DFT results

AlN, interstitial nitrogen, charge +3, Cs symmetry, atom: the defect's N, with 1 N and 1 Al as neighbours by r2SCAN meta-GGA -> valence angle ∠(N–N–Al) 105 degrees